DFT results

r2SCAN predicts that BiPdSbO$_{6}$ (P312) (at 300 K) has a phononic part of the thermal conductivity of 7.1 W/(m K), a lattice thermal conductivity κ$_{pure}$ of isotopically pure material of 7.1 W/(m K), a polycrystalline lattice thermal conductivity (100 nm grain size) of 5.0 W/(m K), a lattice thermal diffusivity α$_{L}$ of 3.0 mm²/s, a ρc_v of 2.39 MJ/(m³ K) and a heat-capacity-weighted anharmonic phonon linewidth as a percentage of frequency of 1.0.